| Crystal | Space group | Theory | Modulus of rigidity [GPa] | Modulus of elasticity in tension [GPa] |
|---|---|---|---|---|
| ordered Sr1.25Ca0.75Si | Pm | DFT-r2SCAN | 23 | 57 |
| Y2NiInGe5 | Amm2 | DFT-r2SCAN | 48 | 121 |
| HfNbC2 | P4/mmm | DFT-r2SCAN | 209 | 501 |
| Fe2Co3Ge | Immm | DFT-r2SCAN | 106 | 271 |
| K2Ni12As7 | P-6 | DFT-r2SCAN | 42 | 113 |
| Li2Ba5W3O15 | P63mc | r2SCAN+rVV10 | 59 | 149 |
| CsMo6Te7 | R-3 | r2SCAN+rVV10 | 13 | 34 |
| Bi3FeNb12O36 | P1 | DFT-r2SCAN | 61 | 146 |
| AgZnInTe3 | I-42d | r2SCAN+rVV10 | 17 | 45 |
| Ba15VGe16Si16 | P1 | DFT-r2SCAN | 31 | 77 |
| Cs3GeTe3 | C2/c | r2SCAN+rVV10 | 8 | 21 |
| Sc15MoC8 | P3m1 | DFT-r2SCAN | 37 | 97 |
| Sc3Ni2In4 | P-6 | DFT-r2SCAN | 56 | 140 |
| B2 HfRu | Pm-3m | r2SCAN+rVV10 | 112 | 286 |
| ZnGaSnSb3 | Imm2 | r2SCAN+rVV10 | 28 | 71 |
| Ra5Ta4O15 | P-3m1 | DFT-r2SCAN | 60 | 154 |
| Hf7N8 | P-1 | DFT-r2SCAN | 170 | 415 |
| Co16GeO3(CO3)15 | R32 | r2SCAN+U | 59 | 154 |
| FePtSb4 | P21/c | DFT-r2SCAN | 55 | 137 |
| CoTeO3 | Pnma | r2SCAN+U+rVV10 | 57 | 146 |
| UMoC2 | Pnma | DFT-r2SCAN | 145 | 365 |
| ScMoO2 | C2/c | r2SCAN+U | 64 | 167 |
| Ag6ZnIn3 | P21/m | DFT-r2SCAN | 25 | 67 |
| CuPtTe4 | P2/m | DFT-r2SCAN | 26 | 63 |
| Zr7N8 | P-1 | DFT-PBEsol | 155 | 382 |
| Al3TiN4 | Pm-3m | DFT-PBEsol | 201 | 483 |
| Zr13Zn2 | P-1 | DFT-r2SCAN | 39 | 104 |
| Zn15PtO16 | Cm | DFT-PBEsol | 35 | 98 |
| Ba2Y2O5 | Pbam | DFT-r2SCAN | 37 | 97 |
| Cu2CdGeTe4 | I-42m | DFT-r2SCAN | 23 | 59 |
| Sr2Ni5Zn12 | R-3m | DFT-r2SCAN | 43 | 110 |
| MgCu4Sn-type GdMgNi4 | - | DFT-r2SCAN | 61 | 159 |